First-principles data

formula & symmetry & case & theory & calculated band gap [eV] \\
\hline
ordered AlAs0.5P0.5 & P-4m2 & -1.5% uniaxial strain parallel to [110] & r2SCAN & 1.50 \\